First-principles data

formula  space group  case  method  remark  log10 of the vacancy-to-host-atom ratio at which half of the phosphorus is trapped at 100 °C  log10 of the vacancy-to-host-atom ratio at which half of the phosphorus is trapped at 400 °C  log10 of the vacancy-to-host-atom ratio at which half of the phosphorus is trapped at 800 °C
titanium disilicide  Fddd  V_Ti–P complex  r2SCAN+rVV10 on rescaled r2SCAN geometries  not checked against measurements; a lower, broken-up form of the interstitial isn't counted  -30.5  -17.0  -10.7
IrAl  Pm3̄m  V_Al–P complex  r2SCAN+rVV10 on rescaled r2SCAN geometries  not checked against measurements; the real crystal is probably full of vacancies, unlike this ideal one; the small cell strains the interstitial, raising its energy  -63.0  -35.2  -22.3